DFT results

SevenNet-0 (machine-learned potential) predicts that Fe7Ni9 (I4/mmm, #139) (remark: not the ground state; doubtful: it relaxed to a cell whose proportions differ from the given one's by over 8%) has a ΔH_f of -0.1 eV/atom.
r²SCAN gives AlGaNi3Zn2 (C2/m, #12) (biaxially strained by -2.4% in the (010) plane) a volume per atom of 13 Å^3/atom.